{"formula": "tetragonal Ba2ZrReO6", "sg": "I4/mcm", "xc": "r2SCAN", "net magnetization [μ_B/atom]": 0.0}